Simulation summary

Task: estimate the HSE06 hybrid DFT result for cubic Sr₃PBr₃ (No. 214).
Answer: theoretical least direct gap 2.75 eV

Q: What does r2SCAN+rVV10 give for orthorhombic CsSc₂₀S₂₂ (No. 25)?
A: The mean surface energy of the equilibrium shape is 0.55 J/m², the share of the equilibrium shape on its main form of face is 63 %, the flatness of the equilibrium shape is 3.13, the elongation of the equilibrium shape is 1, the sphericity of the equilibrium shape is 0.70 and the formation energy of a 5 nm particle is -2.002 eV per atom.

Task: estimate the r2SCAN meta-GGA result for ReO3-type UO₃.
Answer: density 6.69 g/cm³, energy above competing phases 15 meV/atom and cohesive energy 6.72 eV/atom
Experiment gives it a density of 6.7 g/cm³ (δ, cubic).

Q: What does r2SCAN+rVV10 give for the (1 1 0) face of tetragonal Cu₂BeSiO₄ (No. 121)?
A: The ionization energy is 5.07 eV.

Task: estimate the r2SCAN meta-GGA result for tetragonal La₂NF (No. 141).
Answer: volume 18.1 Å³/atom

Q: What does r2SCAN+rVV10 give for the (21-34) face of rhombohedral CaMgTe₂ (No. 166)?
A: The surface energy is 0.58 J/m2.

Q: What does HSE06 hybrid DFT give for SrCdB8O14 (Pm)?
A: The theoretical band gap is 5.48 eV.

Q: What does r2SCAN meta-GGA give for monoclinic Cs₂RbGaO₃ (No. 12)?
A: The net magnetic moment is 0.00 μB/atom.

Task: estimate the r2SCAN meta-GGA result for tetragonal Zr₂Si₂SbTe (No. 129).
Answer: shear modulus 69 GPa and Young's modulus 169 GPa

Q: What does r2SCAN meta-GGA give for the (30-31) surface of Tc3Co (P63/mmc)?
A: The work function is 4.82 eV.

Task: estimate the r2SCAN meta-GGA result for the (112) surface of Ba5Ge3O (P4/ncc).
Answer: adsorption energy of whole NH3 in r2SCAN -0.70 eV

Q: What does r2SCAN meta-GGA give for orthorhombic BiGaHfSnO₈ (No. 44)?
A: The formation energy is -2.06 eV/atom.

Q: What does r2SCAN meta-GGA give for cubic AlV₄SiO₈ (No. 216)?
A: The net magnetic moment is 0.00 μB/atom.

Task: estimate the r2SCAN meta-GGA result for rhombohedral RbLa₄As₂Te₃ (No. 166).
Answer: mean surface energy of the equilibrium shape 0.44 J/m², share of the equilibrium shape on its main form of face 83 %, flatness of the equilibrium shape 1.28, elongation of the equilibrium shape 1, sphericity of the equilibrium shape 0.83 and formation energy of a 5 nm particle -1.676 eV per atom

Q: What does r2SCAN meta-GGA give for orthorhombic Ti₁₈Mo₆N₂₃ (No. 47)?
A: The bulk modulus is 305 GPa.

Task: estimate the HSE06 hybrid DFT result for rhombohedral CaY₂Te₄ (No. 166).
Answer: theoretical least direct gap 2.47 eV

Task: estimate the r2SCAN meta-GGA result for the (1 0 3) face of tetragonal TiCr₂ (No. 139).
Answer: surface energy 2.33 J/m2

Q: What does HSE06 hybrid DFT give for orthorhombic GaSbS₃ (No. 36)?
A: The theoretical least direct gap is 2.44 eV and the theoretical band gap with spin-orbit coupling is 2.33 eV.

Task: estimate the r2SCAN meta-GGA result for trigonal Hf₂TiNb₄C₅ (No. 164).
Answer: density 8.96 g/cm³, energy above competing phases 8 meV/atom, cohesive energy 7.58 eV/atom and states at Fermi level 0.27 per eV per atom

Q: What does r2SCAN meta-GGA give for the (10-10) face of hexagonal Ba₃Ca₃Au₂Si (No. 189)?
A: The surface energy is 0.40 J/m2.

Task: estimate the r2SCAN meta-GGA result for tetragonal MgGa₂SiP₄ (No. 121).
Answer: density 3.18 g/cm³, energy above competing phases 18 meV/atom and cohesive energy 3.71 eV/atom

Task: estimate the r2SCAN0 result for monoclinic Ca₇AgMg₁₆F₄₈ (No. 12).
Answer: formation energy -3.90 eV/atom

Q: What does r2SCAN meta-GGA give for the (01-12) face of rhombohedral ordered Hf₀.₃₇₅Zr₀.₆₂₅N (No. 166)?
A: The surface energy is 1.62 J/m2.

Task: estimate the r2SCAN meta-GGA result for monoclinic SrLaTiN₃ (No. 15).
Answer: volume 16.6 Å³/atom